Calculated properties

ε-titanium monoxide, (10-10) in-plane biaxial strain of -0.8% by DFT-HSE06 => density of states within about 0.2 eV of the Fermi level 0.060 states/eV per atom, energy relative to the unstrained cell 2.045 meV/atom, mean in-plane stress, positive in tension -4.089 GPa